Simulation summary

We ran RPBE on gold at the Σ9 (221)[11̄0] symmetric tilt grain boundary in fcc copper (one solute per 0.77 nm² of boundary area) (remark: the same calculation in r2SCAN missed its lab check) and found that its segregation energy at the most stable site, relative to a substitutional site in bulk Cu (negative = favorable segregation) is -0.17 eV.
We ran r²SCAN on Ge segregant at the N-terminated Cu(111)/TiN(111) coincidence interface (substituting at the Cu site of greatest compression, areal density one solute per 0.66 nm², 4:3 cell matching, rotation angle 30°, TiN in-plane strains of -2.4% and -2.4%) (remark: not checked against measurements; an idealized interface, with no sites tried inside the TiN) and found that its segregation energy ΔE_seg from a bulk Cu substitutional site (negative if bound) is 0.16 eV.
We ran r²SCAN on Cl at the Cu(111)/B1-TaN(111) CSL interface (Ta termination) (solute occupying the most open Cu site, one per 0.72 nm², surface cells matched 13:9, rotated by 13.9°, TaN strained -2.3% and -2.3%) (remark: not checked against measurements; an idealized interface, with no sites tried inside the TaN; the partner has distorted) and found that its segregation energy ΔE_seg from a bulk Cu substitutional site (negative if bound) is -0.02 eV.